Calculated properties

CuAg2P4O12(001) surface in C2/c, monoclinic, Ag (out of AgPO2) termination above O, O, P, O, PO2 (out of AgPO2), CuO2 and AgPO2; DFT-r2SCAN; outer atoms move out from slab middle (Ag): -0.76 Å
K3Cu2F7 in I4/mmm; DFT-r2SCAN; net magnetic moment: 0.0 μB/atom
HgMg3S4(110) surface in P-43m, cubic, MgHgS2 termination above Mg2S2, from the bulk band edges; DFT-HSE06; electron affinity: 4.1 eV
BeCd3Te4 in P-43m, cubic, point defect V_Te; r2SCAN+rVV10 with HSE06 band edges; transition level above valence band (+2/0): 0.54 eV; transition level below conduction band (+2/0): 1.55 eV; transition level above valence band (0/-2): 1.74 eV; transition level below conduction band (0/-2): 0.36 eV
magnesium thioaluminate in R-3m, rhombohedral, point defect V_Mg, in the growth limit that most favours this defect; r2SCAN+rVV10 with HSE06 band edges (remark: further charges may be stable); formation energy with Fermi level at valence band top (charge +1): 2.23 eV; formation energy with Fermi level at valence band top (charge 0): 2.72 eV; formation energy with Fermi level at valence band top (charge -1): 3.47 eV; formation energy with Fermi level at valence band top (charge -2): 4.87 eV
pyrite-type iron diselenide, point defect V_Fe; r2SCAN with HSE06 band edges (remark: further charges may be stable); zero phonon line (hole capture at charge +3): 0.80 eV; relaxation energy (hole capture at charge +3): 0.48 eV; mean phonon energy (hole capture at charge +3): 24 meV; lower bound on the Huang Rhys factor (hole capture at charge +3): 19.6; classical barrier to nonradiative capture (hole capture at charge +3): 0.05 eV
monoclinic zirconia in P21/c, monoclinic, (Ca_Zr + F_O) complex; DFT-r2SCAN; lowest energy found relative to the nearest pair (charge -1, 3.61 Å apart): 0.50 eV; lowest energy found relative to the nearest pair (charge -1, 3.75 Å apart): 0.56 eV; lowest energy found relative to the nearest pair (charge -1, 3.96 Å apart): 0.52 eV; lowest energy found relative to the nearest pair (charge -1, 4.31 Å apart): 0.55 eV; lowest energy found relative to the nearest pair (charge -1, 4.57 Å apart): 0.54 eV; lowest energy found relative to the nearest pair (charge -1, 4.81 Å apart): 0.51 eV
GaAlTe3 in Cc, (110) surface, ending in Te over AlTe and, on the other side, ending in Ga over Te; r2SCAN+rVV10; mean surface energy: 0.55 J/m²; mean tensile surface stress averaged over directions: 0.0 N/m